h-BN (space group P63/mmc), C on B's site next to a vacancy of N, at the measured lattice, charge -2, atom: B with 2 N at 1.47 to 1.57 Å and 1 C at 1.55 Å, 1.5 Å from the defect / r2SCAN ΔSCF (remark: such values missed their lab check, which had only other elements) / ΔBE(B 1s) vs. defect-free bulk -2.49 eV / initial-state contribution to the B 1s core-level shift relative to the perfect crystal -1.89 eV / final-state contribution to the B 1s core-level shift relative to the perfect crystal -0.60 eV